Computed values

r²SCAN+rVV10 gives Cs2PtSb2 (space group Cmcm) an average Bader charge of Cs of 0.72 e, an average Bader charge of Pt of -0.85 e and an average Bader charge of Sb of -0.30 e.
r2SCAN predicts that TiFePtZn (space group F-43m) has an average Bader charge of Ti of 1.45 e, an average Bader charge of Fe of -0.02 e, an average Bader charge of Pt of -1.63 e and an average Bader charge of Zn of 0.20 e.